Simulation summary

HSE06 hybrid DFT gives LaYGaSn in Amm2, #38 an incompressibility of 64 GPa. DFT (PBEsol) predicts that Ga$_{3}$B$_{2}$P$_{5}$ in R3m, #160 has an incompressibility of 105 GPa. SevenNet-0 (machine-learned potential) predicts that KLaTi$_{2}$O$_{6}$ in C2/m, #12 has an incompressibility of 92 GPa. DFT (PBEsol) gives Sr4Ir2Pt2CN3 in Fmmm an incompressibility of 112 GPa. PET-MAD-S 1.6 (machine-learned potential) gives KSrHgSb in F-43m, #216 an incompressibility of 26 GPa. Stillinger-Weber (force field) gives Hg$_{3}$Zn$_{3}$S$_{4}$Te$_{2}$ in Cm, #8 an incompressibility of 73 GPa. DFT (PBEsol) gives K$_{4}$IBrCl$_{2}$F$_{4}$ in Amm2, #38 an incompressibility of 20 GPa. HSEsol predicts that MgLaPt$_{2}$P$_{2}$ in P-3m1, #164 has an incompressibility of 121 GPa. DFT (PBEsol) gives HgZnSeTe in R3m an incompressibility of 48 GPa. DFT (PBEsol) predicts that RbK4AuAs2 in R-3m has an incompressibility of 20 GPa. PET-MAD-S 1.6 (machine-learned potential) gives CaSnSe2 in P4/mmm an incompressibility of 52 GPa. DFT (PBEsol) predicts that La3NOS2 in C2/m has an incompressibility of 67 GPa.